## titanium oxysulfate (Pnma)
HSEsol results
formation energy: -2.24 eV/atom
measured: TiO(SO4) (phase not stated): formation enthalpy -1637 kJ/mol, or -2.4238 eV/atom (298 K)

## La2I3Cl3 (Cm)
r2SCAN+rVV10 results
formation energy: -2.28 eV/atom